With DFT (r2SCAN), we obtain for Mg$_{2}$Hf$_{2}$As$_{3}$P [Pm] a formation energy from the elements of -0.97 eV per atom. With hybrid DFT (HSE06), we obtain for Zr$_{2}$WN$_{3}$ [Immm] a formation energy from the elements of -1.16 eV per atom. With PBEsol+D3(BJ), we obtain for CBrN [Pmmn] an average volume per atom of 20.5 Å3/atom. With r2SCAN+rVV10, we obtain for CoCN2 [P63/mmc] (-2% biaxial strain in the (0001) plane) an average volume per atom of 8.5 Å3/atom. Calculations on Sn2Sc2Te5 [P-3m1] with rVV10 yield a formation energy from the elements of -0.74 eV per atom. With PBE0-1/3, we obtain for KBr2 [C2/m] (+4.5% biaxial strain in the (100) plane) an average volume per atom of 43.2 Å3/atom. Calculations on LuGa$_{3}$Al$_{2}$P$_{6}$ [P3m1] with DFT (PBEsol) yield a hole eff. mass (directional harmonic avg.) of 0.357 m₀. Calculations on Rb$_{2}$Li$_{2}$Cd$_{2}$Se$_{3}$S [C2] with DFT (r2SCAN) (remark: without LO-TO splitting) yield a highest Γ-point phonon frequency of 345 cm⁻¹. Calculations on SnTaNbS$_{5}$O [Cm] with DFT (r2SCAN) (remark: doubtful: the gap is so narrow that the bands may be inverted) yield a hole eff. mass (directional harmonic avg.) of 0.384 m₀. With MS-B86bl, we obtain for HgRhNiIn [F-43m] a formation energy from the elements of -0.04 eV per atom. With DFT (PBEsol), we obtain for Hf2Mn3Fe [R-3m] (+2% uniaxial strain along [0001]) a total magnetic moment per atom of 0.51 Bohr magnetons per atom. With DFT (r2SCAN), we obtain for Ge$_{7}$C [Amm2] ((001) plane strained biaxially by -1.6%) a longest C–X distance (X = first-shell neighbor) of 2.220 angstrom and a strain component in the direction normal to (001) of 1.204 %. With DFT (r2SCAN), we obtain for TaNbCr$_{4}$ [F$\bar{4}$3m] (cell parameters taken from HfNbCr$_{4}$) a frequency of the lowest Γ-point optical mode (negative values denote imaginary frequencies) of 154.9 cm⁻¹. With TM, we obtain for AlB$_{4}$N$_{5}$ [I$\bar{4}$] ((001) plane strained biaxially by +3%) an average volume per atom of 6.9 Å3/atom. Calculations on PbZn$_{3}$S$_{2}$Te$_{2}$ [R3m] with optB86b-vdW (remark: doubtful: it includes the strain energy of another functional's geometry) yield a formation energy from the elements of -0.48 eV per atom. With DFT (PBEsol), we obtain for In$_{3}$NP$_{2}$ [C222] a frequency of the lowest Γ-point optical mode (negative values denote imaginary frequencies) of 60.72 cm⁻¹. Calculations on CaCd$_{5}$ [P6/mmm] with r2SCAN+SOC (remark: doubtful: it includes the strain energy of another functional's geometry) yield a formation energy from the elements of -0.20 eV per atom. With vdW-DF-cx, we obtain for RaAu2Cl6 [Immm] an electronic DOS in a window of about ±0.2 eV centered on the Fermi energy of 0.169 states/eV per atom. Calculations on PdNiSi$_{2}$ [P4/mmm] with DFT (PBEsol) (remark: doubtful: it relaxed to a cell whose proportions differ from the given one's by over 8%) yield a frequency of the lowest Γ-point optical mode (negative values denote imaginary frequencies) of 81.66 cm⁻¹. With DFT (r2SCAN), we obtain for CoAu$_{2}$In$_{2}$ [P3m1] a calculated electronic band gap of 0.00 eV. With rev-vdW-DF2, we obtain for AgGaSTe [I2$_{1}$2$_{1}$2$_{1}$] a hole eff. mass (directional harmonic avg.) of 0.518 m₀. With hybrid DFT (HSE06), we obtain for Cd$_{2}$Zn$_{2}$Se$_{3}$Te [C2] a formation energy from the elements of -0.75 eV per atom. Calculations on BaCa$_{2}$LaIr [P4/mmm] with MACE-MPA-0 (machine-learned potential) yield a polycrystalline shear modulus in the Voigt-Reuss-Hill approximation of 15.10 GPa, an E$_{VRH}$ of 38.87 GPa, an elastic stiffness coefficient c$_{11}$ of 48.11 GPa, an elastic stiffness coefficient c$_{12}$ of 13.90 GPa, an elastic stiffness coefficient c$_{13}$ of 19.46 GPa and an elastic stiffness coefficient c$_{33}$ of 83.08 GPa. Calculations on In$_{2}$Ga$_{2}$PSb$_{3}$ [P3m1] with DFT (r2SCAN) (remark: without LO-TO splitting) yield a highest Γ-point phonon frequency of 311 cm⁻¹.